Compound; Space group; Case; Functional; Result; observed
triclinic Ti2Sc2N3; P-1, #2; substitutional carbon impurity at the nitrogen site (CN) (next to 4 Sc and 2 Ti), 1 in 15; r2SCAN meta-GGA; "lattice parameter a 3.135 angstrom; cell parameter along the b axis 5.293 angstrom; unit cell dimension c 5.504 angstrom; average bond length at the dopant site (6 nearest neighbors) 2.198 angstrom; atomic volume change ΔΩ/Ω0 0.763 %"; -
tetragonal Pt5Fe4; I4/mmm, #139; -; r2SCAN meta-GGA; "lattice parameter a 8.017 angstrom; unit cell dimension c 3.980 angstrom; density ρ 15.56 g/cc; average nearest-neighbor distance 2.646 angstrom; minimum nearest-neighbour distance 2.641 angstrom"; -
orthorhombic TaAsSe; Immm, #71; -; r2SCAN meta-GGA; "lattice parameter a 3.592 angstrom; cell parameter along the b axis 5.181 angstrom; unit cell dimension c 12.22 angstrom; density ρ 9.783 g/cc; average nearest-neighbor distance 2.647 angstrom; average distance from Ta to its 9 nearest neighbors 2.746 angstrom"; -
cubic tin(IV) sulfide; Fd-3m, #227; -; r2SCAN meta-GGA; "lattice parameter a 10.43 angstrom; density ρ 4.279 g/cc; average nearest-neighbor distance 2.577 angstrom; minimum nearest-neighbour distance 2.577 angstrom"; SnS2 (P-3m1): density 4.5 g/cm³ (288 to 298 K)
tetragonal SnTa2; I4/mmm, #139; -; r2SCAN meta-GGA; "lattice parameter a 3.543 angstrom; unit cell dimension c 9.065 angstrom; density ρ 14.02 g/cc; average nearest-neighbor distance 2.895 angstrom; minimum nearest-neighbour distance 2.864 angstrom"; -
triclinic In7P6Sb; P1, #1; -; r2SCAN meta-GGA; "lattice parameter a 4.242 angstrom; cell parameter along the b axis 7.340 angstrom; unit cell dimension c 12.71 angstrom"; -
rhombohedral IrFe3Si4; R3, #146; substitutional germanium impurity at the silicon site (GeSi) (next to 6 Fe, 1 Ir and 6 Si), 1 in 16; r2SCAN meta-GGA; "lattice parameter a 6.415 angstrom; unit cell dimension c 7.871 angstrom; atomic volume change ΔΩ/Ω0 0.856 %"; -
orthorhombic Cu4Ag5; Fmmm, #69; -; r2SCAN meta-GGA; "lattice parameter a 4.048 angstrom; cell parameter along the b axis 4.064 angstrom; unit cell dimension c 32.17 angstrom; density ρ 9.960 g/cc; average nearest-neighbor distance 2.645 angstrom; minimum nearest-neighbour distance 2.456 angstrom"; -
triclinic CsGeBrI2; P1, #1; -; DFT (PBEsol); "lattice parameter a 5.576 angstrom; cell parameter along the b axis 5.834 angstrom; unit cell dimension c 5.834 angstrom"; -
trigonal Pt3Zr2S5Se5; P3m1, #156; -; r²SCAN+D3(BJ); "lattice parameter a 3.668 angstrom; unit cell dimension c 27.93 angstrom"; -
triclinic VAg2AsO6; P-1, #2; substitutional titanium impurity at the arsenic site (Ti_As), 1 in 4; r2SCAN meta-GGA; "lattice parameter a 6.242 angstrom; cell parameter along the b axis 6.488 angstrom; unit cell dimension c 7.218 angstrom; average bond length at the dopant site (4 nearest neighbors) 1.819 angstrom; atomic volume change ΔΩ/Ω0 0.277 %"; -
orthorhombic Ca2LiNa3N2I2; Fmmm, #69; substitutional antimony impurity at the calcium site (SbCa), 1 in 6; DFT (PBEsol); "lattice parameter a 9.139 angstrom; cell parameter along the b axis 8.991 angstrom; unit cell dimension c 10.57 angstrom; average bond length at the dopant site (2 nearest neighbors) 2.156 angstrom; atomic volume change ΔΩ/Ω0 3.468 %"; -